intermetallic TiAl (space group P4/mmm), boron trapped by the titanium vacancy, B coordination: 4 Ti + 8 Al, vacancy E_f included, reference states: α-B (rhombohedral) and pure Ti; DFT-r2SCAN (remark: not checked against measurements; run without spin, though r2SCAN would give the crystal moments); solution energy E_sol excluding zero-point energy 1.92 eV
glassy phosphosilicate network of composition Si32P4O74 with 0.125 P atoms per Si, one Kr atom, most stable location in one simulation box, center-to-nearest-atom distance in undisturbed glass: 3.29 Å, shortest contact: Kr···O 3.32 Å; r2SCAN on r2SCAN+rVV10 geometries (remark: not checked against measurements; the glass is a bond-switching model); E_sol (vs. free gas, < 0 if bound) -0.08 eV